Task: estimate the r2SCAN result for RbKYTaO5 [P4/nmm].
Answer: theoretical direct band gap 4.00 eV